Simulation summary

Crystal	Space group	Case	Method	Remark	Strain normal to the (0001) plane [%]
CdCN2	R-3m	-0.5% biaxial strain in the (0001) plane	DFT (r2SCAN)	-	0.294
3R-tungsten disulfide	-	ε_biax = -2.4% in the (0001) plane	rev-vdW-DF2	-	1.435
4H-zinc sulfide	-	ε_biax = +2.4% in the (0001) plane	DFT (PBEsol)	-	-1.481
Sc3In2Al2N7	R-3m, rhombohedral	ε_biax = -1% in the (0001) plane	hybrid DFT (HSE06)	-	0.399
1T-hafnium diselenide	P-3m1, trigonal	ε_biax = -1.2% in the (0001) plane	r2SCAN+D3(BJ)	-	0.502
InAl4N5	R-3m	+0.8% biaxial strain in the (0001) plane	DFT (r2SCAN)	-	-0.189
NaLi2AcP2	P-3m1	-4.5% biaxial strain in the (0001) plane	DFT (r2SCAN)	-	2.645
rhombohedral lanthanum aluminate	R-3c, rhombohedral	ε_biax = -4.5% in the (0001) plane	DFT (r2SCAN)	-	2.217
GeSc2STe3	R3m, rhombohedral	ε_biax = +1% in the (0001) plane	r2SCAN+rVV10	-	-0.585
AlZn3	R-3m	-1.5% biaxial strain in the (0001) plane	DFT (r2SCAN)	doubtful: the k-mesh, or the interpolation on it, may be too coarse	2.814
ZnIn4N4S	R3m	-2% biaxial strain in the (0001) plane	DFT (r2SCAN)	-	1.365
ordered Cd0.2Zn0.8O	R3m, rhombohedral	ε_biax = +1% in the (0001) plane	hybrid DFT (HSE06)	-	-0.813